DFT results

hexagonal Ru [#194], solute element Mn at the (0001)-oriented free surface, B ledge (close-packed, triangular-microfacet riser) in an alternating A/B step train on the (011̄9) vicinal plane, not reconstructed, 10.5 Å mean terrace width, one Mn for each 8.1 Å of ledge, fcc-hollow manganese adatom on the terrace
functional: PBEsol
Δz above the unrelaxed top layer of the terrace: 1.91 Å
closest Mn-Ru contact: 2.51 Å